DFT results

When an O vacancy near the interface of Al2O3 on GaN(0001) (4.8 Å into the amorphous Al2O3 from interface 1, the Ga face, (0001), of GaN against Al2O3, at a site bonded to 3 Al) is calculated with HSE06 (remark: one site in one model; a metastable level; not converged with the cell's size; this method missed its lab check), the E_t − E_v (+1/0), GaN is 1.58 eV, the thermodynamic transition level (+1/0), energy below the conduction band edge of GaN is 1.63 eV, the (+1/0) charge transition level above the VBM of amorphous Al2O3 is 2.50 eV and the E_C − E_t (+1/0, a-Al2O3) is 2.93 eV.

When an O atom (of a hydroxyl; neighbours Ga at 1.89 Å (which has 4 O), In at 2.17 Å (6 O); H at 0.994 Å; 0.99 Å from the defect) at interstitial H (charge +1; as a hydroxyl; nearest metals Ga at 2.4 Å, In at 2.5 Å, Ga at 2.7 Å, Ga at 2.8 Å and In at 3.2 Å) in amorphous In-Ga-Zn-O (In:Ga:Zn = 2:2:1) is calculated with r2SCAN with a full core hole (remark: such values missed their lab check; a learned potential made the glass), the O K-edge XAS onset shift vs. the same atom in the defect-free structure is 1.40 eV and the centre-of-gravity shift of the O K-edge absorption spectrum with respect to the same atom in the defect-free cell is 1.00 eV.

We ran r²SCAN on Re solute at the Σ19 (116)/[1-10] symmetrical tilt grain boundary of bcc Mo (solute swapped for a Mo atom 3.1 Å from the plane of the boundary, one per 0.61 nm² of boundary area) (remark: this method missed its lab check) and found that its impurity segregation energy with respect to the substitutional position in bulk Mo (negative = attractive) is -0.17 eV.

We ran ωB97X-D3(BJ) on the transition state of the gas-phase protolysis MoO2Br2 + N2H4 → MoO2(NH2NH)Br + HBr (singlet path, step 2 of 2) and found that its H-Br bond distance (bond that forms during the reaction) is 1.65 Å and its Mayer bond index of the H-Br bond that the reaction creates is 0.66.

When the gas-phase dissociative electron attachment e⁻ + HOCH2CH2OH → HOCH2CH2O⁻ + H (parent molecule: ethylene glycol) is calculated with r2SCAN-D4//ωB97X-D3(BJ) (remark: not checked against measurements), the 0 K thermochemical limit for the reaction is 2.06 eV.

When the band of the bend of OH bonded to Al (mixed with the torsion of OH2 bonded to Al; the higher in wavenumber of 2 such; 5 modes per cell) on AlN(0001), with OH on three in four of the top Al atoms and H2O on the rest (1.0 nm² cell) is calculated with GGA-PBEsol (remark: not checked against measurements; the slab has an unscreened polarization field), the integrated IR absorption intensity per cell, polarised along the surface normal is 99 km/mol.

When tetragonal (P42/nmc) HfO2 with Gd on 6.25% of the cation sites and F on 3.12% of the anion sites (stress-free, one quasi-random Hf30Gd2O62F2 cell) is calculated with r2SCAN+rVV10 (remark: the tetragonal cell is distorted, and is tetragonal only on average), the cell volume per cation is 33.60 Å^3.

When an O_i center in titanium diboride (P6/mmm, #191) (H2O/H2 atmosphere at 1 bar per gas, in the absence of compound formation) is calculated with r²SCAN (remark: not checked against measurements), the log₁₀ solubility of O (O/host atomic ratio) at 100 °C is -66.8, the log₁₀ solubility of O (O/host atomic ratio) at 400 °C is -38.1 and the log₁₀ solubility of O (O/host atomic ratio) at 800 °C is -24.7.

When NbPS (Immm, #71) (structure optimized with r2SCAN, axes chosen so that c > b > a) is calculated with GGA-PBEsol, the ballistic conductance per unit area across the (001) plane is 0.230 ×10¹⁵ S/m², the ballistic conductance per unit area across the (100) plane is 0.377 ×10¹⁵ S/m², the ballistic conductance per unit area across the (010) plane is 0.414 ×10¹⁵ S/m², the ballistic conductance per unit area across the (110) plane is 0.423 ×10¹⁵ S/m², the ballistic conductance per unit area across the (101) plane is 0.371 ×10¹⁵ S/m² and the ballistic conductance per unit area across the (011) plane is 0.407 ×10¹⁵ S/m².

When the reaction O-H* + MoCp2H2 → O-MoH(C5H5)2* + H2 (MoCp2H2 = bis(cyclopentadienyl)dihydridomolybdenum) on Cu2O(100) with 5.6×10¹⁴ cm⁻² bridging OH (copper native oxide model) (1.43 nm² supercell) is calculated with optB88-vdW//r2SCAN+rVV10 (remark: r2SCAN+rVV10 missed its lab check on barriers; a higher saddle may lie on the way; an unconfirmed saddle), the activation energy from the adsorbed state is 2.08 eV and the apparent barrier (transition state vs. separated reactants) is 1.02 eV.

When an O atom (bonded to 3 Ga; 2.60 Å from the defect) at an O vacancy holding one H (charge +1; as H on metal; the missing O was bonded to 2 Ga and 1 Zn; nearest metals Ga at 1.9 Å, Ga at 2.0 Å, Ga at 3.2 Å, Ga at 3.3 Å and Zn at 3.5 Å) in amorphous Ga-Zn-O with Ga:Zn = 5:1 is calculated with HSE06 on r2SCAN geometries (remark: such values missed their lab check; a learned potential made the glass), the ¹⁷O NMR quadrupolar coupling parameter C_Q is 6.03 MHz.

We ran RPBE//r2SCAN+rVV10 on the etch step (*Si)2SiCl2 → the surface without it + SiCl2(g) (SiCl2 leaving; once the site has reacted with 1 Cl2) on (2×1) Si0.5Ge0.5(100) with one chlorine atom chemisorbed on each atom of the surface dimers (reacting Si initially bonded to two Cl (2.04, 2.06 Å) and two Si (2.33, 2.33 Å), breaking the 2.33 Å bond, cell area 1.22 nm²) (remark: r2SCAN+rVV10 missed its lab check on desorption; includes the strain of a crowded layer; one random arrangement of the alloy) and found that its ΔE for the reaction giving separated products is 0.16 eV.

We ran PBE0-D3(BJ)/SMD//B3LYP-D4 with no outer waters on the ligand-exchange equilibrium [Sb(OH)3] + C3H4O4 ⇌ [Sb(C3H2O4)(OH)(H2O)] + H2O in water (ligand, in any protonation state: malonate) (remark: not checked against measurements, and ωB97M-V/SMD's mean absolute error on binding constants is 8.1 log units) and found that its log K value for the reaction at 25 °C is 0.7.

When the gas-phase reaction cyclo[C(CH(CH3)2)CH2CH2C(CH3)CHCH] → cyclo[C(CH3)CH2CH2C(CHCH3)CHCH] + CH3 is calculated with ωB97M(2)//PBE0-D3(BJ), the molar enthalpy of reaction at 298 K is 291.4 kJ mol⁻¹.

When the band of the bend of NH bonded to two Si (mixed with the umbrella of CH3 bonded to Si; one mode per cell) at the reacting site after the step N-H* + SiMe3(NMe2) → N-SiMe2(NMe2)* + CH4 on β-Si3N4(0001) with 6.0 NH2 and 6.0 NH per nm² (1.5 nm² cell) is calculated with r2SCAN+rVV10 (remark: the product may have lower forms), the portion of the band attributable to the stated motion is 62 %.

When an O vacancy with added 2 H near the interface of amorphous Al2O3 on amorphous InGaZnO4 (1.6 Å into the amorphous InGaZnO4 from interface 2) is calculated with TASK (remark: one site in one model; one charge is only metastable; the glass itself may hold the carrier; the passivant doesn't stay bonded at the defect; the same calculation in HSE06 missed its lab check), the (+2/0) charge transition level above the VBM of amorphous InGaZnO4 is 2.54 eV.

When tetrakis(dimethylamido)hafnium adsorbed on a full inhibitor layer of bis(dimethylamino)dimethylsilane (bound by SiMe2(NMe2)2 + H* → SiC4H12N* + C2H7N; 2.3 per nm²), less one molecule per cell, on hydroxylated m-ZrO2(-111) with 4.5 bridging OH/nm² (10 Pa gas pressure, 1.33 nm² cell) is calculated with transition-state theory on rev-vdW-DF2//r2SCAN+rVV10 (remark: not checked against measurements; with estimated vibrations), the log₁₀ of the equilibrium fractional surface coverage of the undissociated molecule at 250 °C, reactions excluded is -7.8.

When an In atom (bonded to 5 O at 2.11 to 2.30 Å) in amorphous InGaZnO4 (a-InGaZnO4) (pristine structure from quench run 7) is calculated with LAK on r2SCAN geometries (remark: such values missed their lab check, which had only other elements; a learned potential made the glass), the ¹¹⁵In quadrupole coupling C_Q (eQV_zz/h) is -133 MHz.

We ran r2SCAN+rVV10 on Y/W co-substituted Pca2₁ ZrO2 (Y on 12.5% of cation sites, W on 6.25% of cation sites) (relaxed lattice parameters and positions (zero stress), one Zr26Y4W2O64 SQS, no configurational averaging) and found that its mean static k value at fixed strain is 26.2, its static relative permittivity ε_r along the long axis a at constant strain is 21.5, its static dielectric constant along b at fixed strain is 28.9 and its static dielectric constant along the polar c axis at fixed strain is 28.2.

We ran r2SCAN+rVV10 on the ligand transfer F* + SnCl4 → Cl* + SnFCl3, which hands Cl to a top Hf atom (originally bonded to 5 F and 1 O) on amorphous HfO2 with 6.7×10¹⁴ F atoms/cm² (1.19 nm² surface cell) (remark: one patch of a glass that a learned potential made; the surface is metastable, as it has a lower form) and found that its r(Cl-Hf) at the TS, bond formed is 2.48 Å, its r(Sn-F) at the TS, bond formed is 1.99 Å, its interatomic Sn-Cl distance in the activated complex (bond cleaved by the reaction) is 3.06 Å, its interatomic F-Hf distance in the activated complex (bond cleaved by the reaction) is 2.28 Å and its lower bound on the imaginary-mode wavenumber of the transition state is 68 cm-1.

We ran rev-vdW-DF2 on r2SCAN+rVV10 geometries on one Ag atom on suspended graphene with a H-saturated double vacancy, each of its 4 edge atoms bearing one H (remark: the same calculation in r2SCAN+rVV10 missed its lab check) and found that its E_bind at the most favourable binding site, free-atom reference, positive when bound is 0.35 eV, its penetration transition-state energy vs. free atom is 2.07 eV, its most favorable site energy, adatom on the perfect sheet as reference is -0.18 eV and its transition-state energy for passing through the sheet, relative to an adatom on the pristine sheet is 2.24 eV.

We ran ωB97X-D3(BJ) on the reactant complex of the gas-phase protolysis Ir(C2H4)2Cp + HI → Ir(C2H4)2I + CpH (singlet) and found that its H-C bond distance (bond that forms during the reaction) is 2.80 Å and its Mayer bond index of the H-C bond that the reaction creates is 0.00.

We ran B3LYP-D4/C-PCM on the intermediate in the aqueous cleavage of the Ge-O bond of Ge(OH)3-OSi(OH)3 (a cluster model of SiGe's oxide) by HF2⁻ (3 further explicit waters, etchant at 1 mol/L, associative path; at this point: adduct) and found that its interatomic distance r(Ge-O) for the bond to the departing group is 1.779 Å, its new Ge–F bond length is 1.870 Å and its bond angle between the newly attached and departing groups is 90 deg.

When a freestanding (100)-oriented monoclinic Hf0.5Zr0.5O2 (P21/c) thin film with a thickness of 6 cation layers (alternating Hf and Zr planes, 2 HF adsorbed per 27 Å² cell on each surface) is calculated with one-shot HSE06 on r2SCAN+rVV10 orbitals and geometries (remark: not checked against measurements; sensitive to the arrangement of H; the k-mesh can miss a band edge), the IP (average of both sides) is 8.69 eV, the depth of the conduction band minimum below the vacuum level, averaged over both faces is 3.06 eV and the calculated energy band gap (counting any surface states) is 5.63 eV.

When the isolated neutral Ca–Xe diatomic system (lowest potential curve found, separated-atom asymptote set to zero) is calculated with scalar-relativistic MP2 (remark: not checked against measurements), the interatomic potential energy U(r) at r = 1.2 Å is 97.64 eV, the interatomic potential energy U(r) at r = 1.3 Å is 70.18 eV, the interatomic potential energy U(r) at r = 1.4 Å is 51.64 eV, the interatomic potential energy U(r) at r = 1.5 Å is 37.46 eV, the interatomic potential energy U(r) at r = 1.6 Å is 27.28 eV and the interatomic potential energy U(r) at r = 1.8 Å is 14.67 eV.

We ran r²SCAN on C on P's site in zinc-blende InP (F-43m) (charge -1, Td symmetry) and found that its mean bond length d_C–In from the defect C to its 4 nearest In atoms (64-atom host supercell, 1×1×1 k-mesh) is 2.231 Å and its total spin magnetic moment is 0 Bohr magnetons.

We ran ωB97X-D3(BJ) on gaseous GeF2(OH)2 (name: difluorodihydroxygermane) and found that its distance from central Ge to ligand F is 1.719 Å, its distance from central Ge to ligand O is 1.734 Å, its F–Ge–F valence angle is 104 deg, its θ_min(F–Ge–O) is 109 deg, its maximum F-Ge-O angle is 112 deg and its O–Ge–O valence angle is 109 deg.

We ran ωB97M-V/C-PCM//B3LYP-D4 on Ge–O bond cleavage by aqueous Cl⁻ in Ge(OH)3-OSiH3 (a cluster model of SiGe oxide) (3 additional explicit water molecules, 1 M etchant, associative mechanism) (remark: this method missed its lab check; the change with temperature is unreliable) and found that its common logarithm of the transition-state theory (TST) rate per bond per second in 1 molar etchant at 80 °C is -1.4.

When the gas-phase dissociation MoHCl2 → MoCl2 + H is calculated with r2SCAN-D4//ωB97X-D3(BJ) (remark: not checked against measurements), the energy required to break the bond at T = 0 K is 2.49 eV.

We ran r2SCAN+rVV10 on a short-circuited capacitor of tetragonal P4mm BaTiO3(001) with TiC(001) electrodes (17 cation planes thick, ending in TiO2, rock-salt TiC strained to fit the film, abrupt single-domain model, planes counted from the interface that the polarization points away from) (remark: not checked against measurements; the electrode is strained by up to 8.2%) and found that its cation ⟨q_Bader⟩ in cation layer 7 is 2.30 e, its cation ⟨q_Bader⟩ in cation layer 8 is 1.56 e, its cation ⟨q_Bader⟩ in cation layer 9 is 2.30 e, its cation ⟨q_Bader⟩ in cation layer 10 is 1.56 e, its cation ⟨q_Bader⟩ in cation layer 11 is 2.30 e and its cation ⟨q_Bader⟩ in cation layer 12 is 1.56 e.

When the vapor-phase ligand metathesis of WCl6 with Al(CH3)3 giving W(CH3)Cl5 and Al(CH3)2Cl is calculated with ωB97X-D3(BJ), the r(W–C) for the bond formed in the first product is 2.14 Å, the Mayer bond order of the first product's new tungsten–carbon bond is 1.05, the W Hirshfeld charge (first product) is 0.57 e, the Al–Cl internuclear separation for the new bond in the second-listed product is 2.11 Å, the MBO of the newly formed Al–Cl bond in product 2 is 1.14 and the Hirshfeld atomic charge of Al in the second reaction product is 0.58 e.

When an O atom (in Cl3OW; bonded to W, and to Si of the surface) of reacted WOCl4 (split into Cl3OW (on Ni and Si) and Cl (on Si)) on bare NiSi(010), in the setting Pnma, whose b is the shortest axis (coverage 0.89 per nm²) is calculated with r2SCAN on r2SCAN+rVV10 geometries (remark: the thin slab distorts; the surface is metastable, as it has a lower form; other products may be lower), the Bader charge on O in the ground state is -1.31 e, the Bader charge of O with the core hole (hole charge included) is -0.85 e and the change in adsorbate Bader electron population from the ground state to the core-hole state (overestimates electron transfer) is 0.74.